Task: estimate the r²SCAN+rVV10 on r²SCAN geometries result for (111) cleavage with Ag replacing Cu atoms at the fracture plane in cubic Cu (space group Fm-3m, No. 225) (Ag coverage 2.01 atoms nm⁻² or 1 per 9 primitive 1×1 cells, no net cell charge, cleavage through a 2.06 Å interlayer gap) (remark: not checked against measurements).
Answer: change in rigid work of separation per Ag atom relative to the pure crystal -0.43 eV, critical stress σc for rigid cleavage, estimated at the r²SCAN peak-stress opening 23.1 GPa and relative change in maximum cleavage stress with respect to the pristine crystal, estimated at the separation where the r²SCAN traction peaks -4.0 %